First-principles data

the ligand redistribution TaI5(g) + SiH2Cl2(g) → TaHI4(g) + SiHCl2I(g) was studied in ωB97X-D3(BJ), where its r(Ta–I) of the reacting bond in the first reactant equals 2.61 Å, its Mayer bond order of the reacting Ta-I bond in the first reactant equals 1.26, its Hirshfeld charge of Ta in the first reactant equals 0.34 e, its d(Si–H) of the reacting bond in the second reactant equals 1.47 Å, its second-reactant Mayer bond order for the Si–H bond that undergoes reaction equals 0.94 and its net atomic charge of Si in the second reactant from Hirshfeld analysis equals 0.35 e.
Within ωB97X-D3(BJ), TaI5 + SiF2 → Ta(SiF2I)I4 (insertion, gas phase) (remark: the bond is only partly broken in the product) is found to have a d(Ta–I) of the broken bond in the product of 3.06 Å, a residual Ta···I Mayer bond order in the product after cleavage of that bond of 0.48, a length of the newly formed Ta–Si bond in the product of 2.54 Å, a Mayer bond order (MBO) of the newly formed Ta–Si bond in the product of 0.94, a length of the newly formed Si–I bond in the product of 2.48 Å and a Mayer bond order (MBO) of the newly formed Si–I bond in the product of 0.92.
gaseous TaI3⁺ (doublet, cation of: tantalum triiodide) was studied in ωB97X-D3(BJ), where its distance between the central Ta atom and a coordinating I atom equals 2.524 Å and its bond angle ∠(I–Ta–I) equals 120 deg.